{"formula": "InSn2ICl4", "sg": "I4/mcm", "xc": "DFT-r2SCAN", "remark": "or more", "electron effective mass in the heaviest direction [m0]": 50}
{"formula": "KAlTe2", "sg": "#122", "xc": "DFT-HSE06", "calculated bandgap energy [eV]": 3.0}
{"formula": "Pd3Tl2Se2", "sg": "#166", "xc": "r2SCAN with spin-orbit coupling", "E_inv (r2SCAN, negative for inverted bands) [eV]": -0.37}
{"formula": "LuSBr", "sg": "#59", "xc": "r2SCAN+D4", "net spin moment [μB per atom]": 0.0}
{"formula": "CsRh2P2", "sg": "#139", "xc": "r2SCAN, from the optical spectrum", "free-carrier plasma energy [eV]": 3.38}
{"formula": "La2CO", "sg": "#166", "xc": "DFT-r2SCAN", "volume per atom [Å3/atom]": 19}
{"formula": "TcPt2", "sg": "#139", "xc": "DFT-r2SCAN", "net spin moment [μB per atom]": 0.0}
{"formula": "AgMoO2(AsO4)", "sg": "#19", "xc": "r2SCAN with independent particles and HSE06's gap, at long wavelengths", "static birefringence Δn (IPA)": 0.108, "static refractive index in the independent-particle approximation": 2.09}